Simulation summary

compound; symmetry; case; method; remark; result
trigonal niobium subnitride (Nb2N); P-31m; vacancy-assisted Mo migration, at a Nb lattice site with a paired Nb vacancy, rich limits bounded by the pure elements or by spontaneously forming vacancies, no competing compounds included; RPBE on r2SCAN geometries; "the same calculation in r2SCAN missed its lab check; a lower path may be missing; diffusion in real samples may be far faster"; "activation energy for diffusion including vacancy formation in the niobium-rich limit 5.58 eV; activation energy for diffusion including vacancy formation in the nitrogen-rich limit 4.36 eV"
amorphous indium gallium zinc oxide with an atomic ratio of In:Ga:Zn = 10:1:1; -; "O atom (bonded to 3 In and 1 Zn; 3.87 Å from the defect) at interstitial H (charge -1; as H on metal; nearest metals In at 1.8 Å, In at 2.1 Å, Ga at 2.9 Å, In at 3.6 Å and In at 3.7 Å)"; r²SCAN; "such values missed their lab check; a learned potential made the glass; usually not the lowest form at this charge"; "¹⁷O quadrupolar coupling constant C_Q 1.94 MHz; η_Q 0.85"
amorphous HfO2 with a surface OH density of 6.7 nm⁻²; -; Si atom (bonded to 3 C and Cl) of intact adsorbed SiMe3Cl, surface coverage 0.84 nm⁻²; PBEsol ΔSCF on r2SCAN+rVV10 geometries; "not checked against measurements; one small patch, and a learned potential made the glass"; Si 2p3/2 XPS chemical shift vs. Si bonded to 3 C and one Cl in gas-phase TMCS -0.78 eV
HfO2 (polar orthorhombic Pca2₁) doped with Mg on 3.12% of the cation sublattice and charge-balanced by vacancies on 1.56% of O sites; -; (001) film, ε_xx = ε_yy = +3%, single SQS cell (Hf31MgO63); r2SCAN+rVV10; -; "average Bader charge per Mg atom 1.76 e; average Bader charge per Hf atom 2.73 e; average Bader charge per O atom -1.37 e"
AlH2Br adsorbed on the Al-terminated Al3Ta(110) surface; -; -; rev-vdW-DF2; this method missed its lab check on binding energies; "ΔG_ads (harmonic approximation, 200 °C, 10 Pa) -0.83 eV; ΔG_ads (harmonic approximation, 300 °C, 10 Pa) -0.57 eV; ΔG_ads (harmonic approximation, 400 °C, 10 Pa) -0.30 eV"
reactant complex of the gas-phase reaction MoH2Cp2 + cyclo[OSiH2OSiH2OSiH2OSiH2] → MoH(OSiH2OSiH2OSiH2OSiH3)Cp2; -; "singlet; second reactant: a molecular model of a siloxane ring of four Si; surface modeled: silica"; ωB97X-D3(BJ); -; "d(Mo–H) for the bond broken by the reaction 1.69 angstrom; Mo-H MBO (bond broken on reaction) 0.81; d(Si–O) for the bond broken by the reaction 1.63 angstrom; Si-O MBO (bond broken on reaction) 1.10; r_Mo–O (bond formed during the reaction) 4.56 angstrom; molybdenum-oxygen bond order from Mayer analysis for the bond that the reaction forms 0.00"
gas-phase dissociative ionization e⁻ + FeCpCl(CO) → FeCpCl⁺ + CO + 2 e⁻; -; -; ωB97M-V//ωB97X-D3(BJ); "not checked against measurements; a ground state's spin is unsure; spin-contaminated"; E_th (thermochemical, 0 K) 8.65 eV
amorphous In-Ga-Zn oxide (In:Ga:Zn = 1:1:2); -; "O atom (bonded to 1 In, 1 Ga and 1 Zn; 3.93 Å from the defect) at interstitial H (charge -1; as a hydroxyl; nearest metals Zn at 2.6 Å, Zn at 2.6 Å, Ga at 2.6 Å, Ga at 2.6 Å and In at 2.9 Å)"; HSE06 on r2SCAN geometries; "such values missed their lab check; a learned potential made the glass; metals trap two of the electrons, and in HSE06 such forms are almost never as stable as charge +1; includes a lasting rearrangement of the glass; the sign means little, as η is near 1"; ¹⁷O quadrupolar coupling constant C_Q -3.77 MHz
an adlayer of iPr-dad on Al/Ni-terminated NiAl(110); -; 1.64 nm² cell, iPr-dad: 1,4-diisopropyl-1,4-diazabutadiene; rev-vdW-DF2; "not checked against measurements; at best metastable in rev-vdW-DF2; a forced packing, past saturation"; average adsorption energy per adsorbate at a coverage of 3.0 nm⁻² (negative if bound) -0.25 eV
α-aluminum(III) oxide; -; H(i)–O(i), most stable configuration of each charge state; DD-r2SCAN; not checked against measurements; "ΔV_rel (q = +1, E_F = E_V) 10.7 Å3; relaxation volume for q = +1, E_F at the CBM 18.8 Å3; rate of change of the formation energy with equibiaxial tensile strain in (001), charge +1, Fermi level at the top of the valence band -236 meV/%; dE_f/dε for uniaxial stress ∥ [100] (ε > 0 in tension, q = +1, E_F = E_VBM, min. over orientations) -142 meV/%; strain coefficient of the formation energy (tension positive) for uniaxial loading along [100] with free lateral relaxation, most positive over orientations, charge +1, Fermi level at E_V -11 meV/%"
hydrogenated amorphous silicon carbonitride (SiCN:H) with 39% H (modelled as Si36N22C28H54); -; reaction Si-C + HBr → Si-Br + H-C of one molecule with one Si-C bond, at one 1.92 Å bond picked for a low transition state, with the attacked Si bonded to 2 N and 2 C, and the leaving C to 1 H and 3 Si at angles of 93°, 102° and 146° to the bond; transition-state theory on r2SCAN+rVV10; "not checked against measurements; the glass is a bond-switching model; may be several orders of magnitude too high; the highest of 2 saddles; no tunnelling or back reaction"; "intrinsic rate constant at 25 °C with the molecule in place at the bond (log10 of the value in s⁻¹) 8.1; log₁₀ k_eff (effective rate per bond in s⁻¹, equilibrium with 1 bar gas, 25 °C) 8.1"
elemental silicon (Si); Fd-3m; ordered alloy with As substituting for 1 of 16 Si atoms, charge-neutral Si15As cell with F-43m symmetry, sheared on the (111) plane in the [11-2] direction, remaining stresses relaxed to zero; r²SCAN; "not checked against measurements; earlier instabilities weren't tested"; "theoretical strength in shear τ_th (first local maximum of the Cauchy stress) 8.72 GPa; γ_eng at τ_peak 36.7 %; solute-induced relative change in the ideal shear strength (ISS) of the host -7.8 %"